Computed values

When monoclinic Ba2LaNbO6 (C2/m, no. 12) is calculated with HSE06, the calculated largest energy gap near the Fermi level is 4.618 eV and the calculated highest occupied to lowest unoccupied eigenvalue gap is 4.618 eV.
We ran GFN1-xTB (tight binding) on Li replacing Ag in tetragonal Zr2AgSe4 (I4_1/amd, no. 141) (sublattice concentration 1/4) and found that its DOS within ~0.4 eV of E_F is 1.896 states/eV per atom.
When a neutral Al antisite on the Zn site in tetragonal Ir2ZnAl (P4/mmm, no. 123) (supercell size: 32 atoms) is calculated with PBEsol, the DOS within ~0.4 eV of E_F is 0.264 states/eV per atom.
We ran r2SCAN-L on tetragonal Sc2CoSi2 (P4/mbm, no. 127) and found that its calculated band gap is 0.00 eV.
When a neutral Se antisite on the Hg site (site 3 of 3) in orthorhombic CdHg6SeTe6 (Imm2, no. 44) (28-site supercell, all Δμ = 0 relative to the elemental phases) is calculated with PBEsol, the formation energy is 1.38 eV.
We ran PBEsol on monoclinic Sr2GeNAs(010) (P2_1/m, no. 11) (3.9 Å slab) and found that its E_vac − E_CBM is 2.91 eV.
When ScHfP2 (I41/amd) is calculated with optB86b-vdW, the DOS within ~0.2 eV of E_F is 0.342 states/eV per atom.
When trigonal RbLi2AcBi2(11-20) (P-3m1, no. 164) (9.8 Å slab) is calculated with PBEsol, the surface energy σ is 0.54 J m⁻².